DFT results

We ran HISS on ordered Cd₀.₅Hg₀.₂₅Zn₀.₂₅Te in P3m1, trigonal (remark: without LO-TO splitting) and found that its top zone-centre optical mode is 183 1/cm. We ran GAM on CuAuAl₂O₄ in P6̄m2, hexagonal (1 + 1 superlattice) (remark: doubtful) and found that its hole effective mass mh* harmonically averaged over directions is 0.793 mₑ.